{"formula": "bare (010) face of beta-Ga2O3", "case": "surface Ga atom (bonded to 3 O, and to N of the adsorbate; 0.1 Å below the adsorbate-free surface's top heavy atom) beside intact adsorbed pyridine, coverage 0.73 per nm²", "xc": "PBEsol ΔSCF on r2SCAN+rVV10 geometries", "remark": "its lab check passed, but had no case like this; the surface is metastable, as it has a lower form", "Ga 2p3/2 CLS relative to the substrate component [eV]": -0.06}